cubic BaCd (Pm-3m, no. 221)
functional: r²SCAN
Ba 5d contribution to N(EF) in states per eV per Ba atom: 0.89
Cd 4d contribution to N(EF) in states per eV per Cd atom: 0.006

hexagonal Zr6RhTe2 (P-62m, no. 189)
functional: r²SCAN
real permittivity ε′ at 633 nm: 2.3
imaginary permittivity ε″ at 633 nm: 24